amorphous In-Ga-Zn oxide (In:Ga:Zn = 1:3:2), In atom (with a share of the trapped electrons; neighbours O at 2.08, 2.15, 2.24 and 2.64 Å; nearest metal Ga at 2.57 Å; 3.81 Å from the defect) at interstitial H (charge -1; as a hydroxyl; nearest metals Zn at 2.4 Å, Zn at 2.5 Å, Zn at 2.8 Å, In at 2.9 Å and Ga at 2.9 Å) by r2SCAN meta-GGA (remark: not checked against measurements; a learned potential made the glass; metals trap two of the electrons, and in HSE06 such forms are almost never as stable as charge +1; without the cell's charged background, about 0.2 eV higher per unit of positive charge; with the core hole its sign may differ) -> initial-state In 1s core-level shift (CLS) from the mean In binding energy in the defect-free film 0.18 eV, initial-state indium 1s core-electron binding energy minus that of the same atom without the defect -0.15 eV
SiH2I adsorbed on Si-terminated PtSi(011) (axes b < a < c) precovered with 6.3 Cl per nm², in-plane cell area 1.58 nm² by RPBE//rev-vdW-DF2 (remark: the same calculation in rev-vdW-DF2 missed its lab check on clean surfaces) -> E_form (ref. SiH₄(g), HI(g), H₂(g)) 0.46 eV, coverage-induced change in adsorption energy from the clean surface (positive if weaker) 1.69 eV